Calculated properties

| crystal | system | functional | remark | log10 γ at 300 °C, γ = reaction probability per gas-surface collision |
|---|---|---|---|---|
| acetylacetonate loss Ir(acac)(CO)2* → Ir(CO)2* + acac* over Ir(211) carrying a preadsorbed Al layer of 4.4 per nm² | 1.82 nm² cell, acac: acetylacetonate | harmonic transition-state theory on r²SCAN+rVV10//rev-vdW-DF2 | the same calculation in rev-vdW-DF2 missed its lab check on clean surfaces' barriers; no saddle, as the path falls straight to the products; may be too fast, as any rise to the separated fragments isn't counted | 0.0 |